r2SCAN+U run on SrBiCoSbO₆ (No. 4) finished: density ρ = 7.36 g cm⁻³, energy above the convex hull of competing phases = 23 meV/atom
r2SCAN run on orthorhombic YFeO3 (Pnma) finished: maximum altermagnetic spin splitting = 0.10 eV, mean altermagnetic spin-splitting energy ⟨ΔE⟩ = 0.019 eV, energy gain of the most stable altermagnetic configuration over the lowest non-altermagnetic one = 35.8 meV per magnetic atom
r2SCAN run on Na₄Li₇Cu₃SnTe₉(710) slab (No. 20) finished: surface formation energy = 0.28 J/m^2
r2SCAN+rVV10 run on Fe2SiO3Se (Ima2) finished: maximum atomic magnetic moment μ_max = 3.41 Bohr magnetons, μ0M = 0.00 T, unsigned degree of spin polarisation at EF = 0.00 %, E(lowest non-FM order) − E(FM) = -88 meV per magnetic atom
r2SCAN+U run on Ni₂HfO₅ (No. 55) finished: density ρ = 7.99 g cm⁻³, energy above the convex hull of competing phases = 82 meV/atom
HSE06 run on TeF₂ (No. 34) finished: calculated electronic band gap = 0.00 eV
r2SCAN+rVV10 run on Mg₃SiPN₅ (No. 14) finished: ΔHf = -1.26 eV per atom
r2SCAN+U run on YTiO3 (R-3) finished: density ρ = 4.88 g cm⁻³, energy above the convex hull of competing phases = 107 meV/atom
diffusion Monte Carlo on cohesion (with LDA's fixed nodes) run on CaCl₂F₈ (No. 97) finished: E_coh (DMC) = 2.41 eV per atom
r2SCAN+U run on KBaMnFeVO₅(PO₄) (No. 12) finished: maximum atomic magnetic moment μ_max = 3.96 Bohr magnetons, μ0M = 0.00 T, E(lowest non-FM order) − E(FM) = -79 meV per magnetic atom
r2SCAN+rVV10 run on ThSb (Fm-3m) finished: density ρ = 9.18 g cm⁻³, energy above the convex hull of competing phases = -46 meV/atom, cohesive energy = 5.66 eV per atom, D(EF) = 0.73 per eV per atom
r2SCAN+rVV10 run on Au₂(Se₂)₂(S₂O₆) (No. 12), spin-unpolarized finished: ΔHf = -0.66 eV per atom
r2SCAN run on Ca₅Bi₆NiO₁₂Cl₆ (No. 38) finished: calculated electronic band gap = 1.77 eV
r2SCAN run on Rb₃K(BF₄)₄ (No. 6) finished: atomic volume = 14.7 Å^3/atom
r2SCAN run on Y₆CrTe₂ (No. 189) finished: bulk elastic modulus = 54 GPa
r2SCAN run on CsK₂LiGe₃Si(011) slab (No. 62) (remark: perhaps lowered by a distortion) finished: surface formation energy = 0.33 J/m^2
r2SCAN run on LiIr₂H₆ (No. 225) finished: atomic volume = 8.6 Å^3/atom
r2SCAN+rVV10 run on Cu₃Si₂Bi₃ (No. 194) finished: ΔHf = 0.17 eV per atom
r2SCAN+U run on Ni2InGaO5 (P-1) finished: calculated smallest direct band-gap energy Eg,dir = 1.11 eV
r2SCAN+rVV10 run on ZrW2O7 (P21/c) finished: ΔHf = -2.69 eV per atom
r2SCAN run on InNbO3 (Fd-3m) finished: density ρ = 5.74 g cm⁻³, energy above the convex hull of competing phases = 69 meV/atom, cohesive energy = 5.75 eV per atom, D(EF) = 0.05 per eV per atom
r2SCAN run on Co3CuAl4 (Im-3m) finished: ΔHf = -0.45 eV per atom
r2SCAN run on ThMnAl(001) slab (No. 74) finished: workfunction = 3.32 eV
r2SCAN+rVV10 run on GeS4 (C2) finished: ΔHf = -0.22 eV per atom
diffusion Monte Carlo on cohesion (with LDA's fixed nodes, against r2SCAN) run on aluminum phosphate (No. 82) finished: cohesive energy correction ΔE_coh from diffusion quantum Monte Carlo = -0.01 eV per atom
r2SCAN+U run on molybdenum pentoxide (No. 12) finished: density ρ = 4.68 g cm⁻³
r2SCAN run on C15 TiFe₂ (No. 227) finished: modulus of rigidity = 91 GPa, Young's modulus (Y) = 225 GPa
r2SCAN run on Sr3HfO5 (P2/c) finished: ΔHf = -3.31 eV per atom
HSE06 run on Li4CaTeI4 (C2/m) finished: calculated smallest direct band-gap energy Eg,dir = 4.19 eV, calculated energy gap including spin-orbit interaction = 4.00 eV
r2SCAN with independent particles and HSE06's gap, where absorption reaches 1 per μm run on ZnHfWO₆ (No. 60), gap: HSE06, wavelength: 480, thickness: 500 finished: photon energy at α = 1 × 10⁴ cm⁻¹ = 4.99 eV
r2SCAN+U run on MgVO₂ (No. 123) finished: modulus of rigidity = 120 GPa, Young's modulus (Y) = 293 GPa
r2SCAN+U run on Cu₃PdO₄ (No. 47) finished: calculated electronic band gap = 0.00 eV